DFT results

ScIn4N5 in Cm by r²SCAN+D3(BJ)-ATM → conduction-band effective mass 0.15 m_0
FrNa2SbS4 in I-42m, point defect P_Sb, substituted fraction x = 1/4 by PBEsol → ΔE_sub -0.8 eV